| Compound | Space group | Case | Theory | Remark | Result |
|---|---|---|---|---|---|
| N1 Sc1 | Fm-3m, cubic | under [111] uniaxial tensile stress | r²SCAN | past the first instability in r2SCAN | strain energy at 10% tensile strain 144.0 meV per atom; strain energy at 12.5% tensile strain 221.9 meV per atom; strain energy at 15% tensile strain 314.2 meV per atom; strain energy at 17.5% tensile strain 419.8 meV per atom; strain energy at 20% tensile strain 537.3 meV per atom; strain energy at 22.5% tensile strain 665.2 meV per atom |
| Cu | Fm-3m, cubic | ordered alloy with Be substituting for 1 of 16 Cu atoms, neutral Cu15Be cell of space group Im-3m, uniaxial tension along [110], other stress components relaxed | r²SCAN | - | strain energy at 1% tensile strain 0.5 meV per atom; strain energy at 2.5% tensile strain 2.8 meV per atom; strain energy at 5% tensile strain 9.5 meV per atom; strain energy at 6.2% tensile strain 13.4 meV per atom; strain energy at 7.5% tensile strain 17.3 meV per atom; strain energy at 10% tensile strain 23.9 meV per atom |
| TiB2 | P6/mmm | AlB2-type structure, in shear on (10-10) along [-12-10], other stresses relaxed | r²SCAN | - | strain energy at 21% shear strain 335.7 meV per atom; strain energy at 24.5% shear strain 444.7 meV per atom; strain energy at 28% shear strain 559.4 meV per atom; strain energy at 29.8% shear strain 614.8 meV per atom; strain energy at 30.6% shear strain 640.9 meV per atom; strain energy at 31.5% shear strain 663.1 meV per atom |
| Hf1 S2 | P-3m1, trigonal | 1T phase, [2-1-10] uniaxial tensile loading, remaining stresses relaxed to zero | r2SCAN+rVV10 | - | strain energy at 1% tensile strain 1.0 meV per atom; strain energy at 2.5% tensile strain 6.0 meV per atom; strain energy at 5% tensile strain 23.0 meV per atom; strain energy at 7.5% tensile strain 49.2 meV per atom; strain energy at 10% tensile strain 83.5 meV per atom; strain energy at 12.5% tensile strain 124.6 meV per atom |
| Ga2 O3 | C2/m, monoclinic | β-Ga₂O₃-type cell with a longest and b shortest, β = 104°, compressive strain applied along [001], otherwise stress-free | r²SCAN | - | energy increase ΔE over the unstrained state at 0.8% compressive strain 0.5 meV per atom; energy increase ΔE over the unstrained state at 2% compressive strain 3.2 meV per atom; energy increase ΔE over the unstrained state at 4% compressive strain 12.9 meV per atom; energy increase ΔE over the unstrained state at 6% compressive strain 29.5 meV per atom; energy increase ΔE over the unstrained state at 8% compressive strain 53.3 meV per atom; energy increase ΔE over the unstrained state at 10% compressive strain 84.9 meV per atom |
| V2AlC | P63/mmc | MAX-phase structure, in tension along [10-10], other stresses relaxed | r²SCAN | - | strain energy at 30% tensile strain 496.4 meV per atom; strain energy at 32.5% tensile strain 546.9 meV per atom |
| N1 Zr1 | Fm-3m, cubic | equitriaxial tensile stress state | r²SCAN | past the first instability in r2SCAN | elastic strain energy per atom at an average linear strain of 20% 1946.5 meV per atom |
| HfC | Fm-3m | in tension along [110], other stresses relaxed | r²SCAN | - | strain energy at 1% tensile strain 1.8 meV per atom; strain energy at 2.5% tensile strain 10.8 meV per atom; strain energy at 5% tensile strain 41.5 meV per atom; strain energy at 7.5% tensile strain 89.5 meV per atom; strain energy at 10% tensile strain 152.1 meV per atom; strain energy at 12.5% tensile strain 227.1 meV per atom |
| Co | P63/mmc | in shear on (0001) along [2-1-10], other stresses relaxed | GGA-PBEsol | - | strain energy at 1.4% shear strain 0.7 meV per atom; strain energy at 3.5% shear strain 4.4 meV per atom; strain energy at 7% shear strain 17.1 meV per atom; strain energy at 10.5% shear strain 36.2 meV per atom |
| AlAs | F-43m | in uniaxial strain normal to (111), lateral lattice held | r²SCAN | - | strain energy at 1.2% tensile strain 1.6 meV per atom; strain energy at 3% tensile strain 9.6 meV per atom; strain energy at 6% tensile strain 36.6 meV per atom; strain energy at 9% tensile strain 78.3 meV per atom; strain energy at 12% tensile strain 131.2 meV per atom; strain energy at 15% tensile strain 191.3 meV per atom |
| SiC | F-43m | in shear on (001) along [110], other stresses relaxed | r²SCAN | - | strain energy at 1.4% shear strain 1.7 meV per atom; strain energy at 3.5% shear strain 10.3 meV per atom; strain energy at 7% shear strain 41.1 meV per atom; strain energy at 10.5% shear strain 91.6 meV per atom; strain energy at 14% shear strain 160.3 meV per atom; strain energy at 17.5% shear strain 245.3 meV per atom |
| S2 Zr1 | P-3m1, trigonal | 1T, (0001)[-1100] shear deformation, relaxed-stress conditions for all other components | r2SCAN+rVV10 | the indices depend on the axes' setting, which may be turned 180° about c from the usual one | strain energy at 17.5% shear strain 16.1 meV per atom |
| C1 W1 | P-6m2, hexagonal | WC-type, uniaxial tension along [0001], other stress components relaxed | r²SCAN | - | strain energy at 1% tensile strain 3.0 meV per atom; strain energy at 2.5% tensile strain 18.2 meV per atom; strain energy at 5% tensile strain 69.3 meV per atom; strain energy at 7.5% tensile strain 148.5 meV per atom; strain energy at 10% tensile strain 251.2 meV per atom; strain energy at 12.5% tensile strain 373.6 meV per atom |
| Si2 Zr1 | Cmcm, orthorhombic | C49 structure with c < a < b, shearing of (100) planes toward [001], other stresses fully relaxed | r²SCAN | past the first instability in r2SCAN | strain energy at 14% shear strain 116.7 meV per atom; strain energy at 17.5% shear strain 173.4 meV per atom; strain energy at 21% shear strain 234.9 meV per atom; strain energy at 24.5% shear strain 297.7 meV per atom; strain energy at 28% shear strain 359.0 meV per atom |
| W | Pm-3n, cubic | A15-type structure, fully relaxed shear deformation in the (011)[100] system | r²SCAN | - | strain energy at 1.4% shear strain 1.1 meV per atom; strain energy at 3.5% shear strain 6.6 meV per atom; strain energy at 7% shear strain 26.3 meV per atom; strain energy at 10.5% shear strain 58.7 meV per atom; strain energy at 14% shear strain 103.3 meV per atom; strain energy at 17.5% shear strain 159.3 meV per atom |
| Pd1 Si1 | Pnma, orthorhombic | MnP-type, b < a < c, (001)[010] shear, all other stress components relaxed | r²SCAN | the structure may change to another form before the highest stress; past the first instability in r2SCAN | strain energy at 17.5% shear strain 87.7 meV per atom; strain energy at 21% shear strain 112.3 meV per atom; strain energy at 24.5% shear strain 137.9 meV per atom; strain energy at 26.6% shear strain 154.3 meV per atom; strain energy at 28% shear strain 164.5 meV per atom; strain energy at 29.8% shear strain 178.3 meV per atom |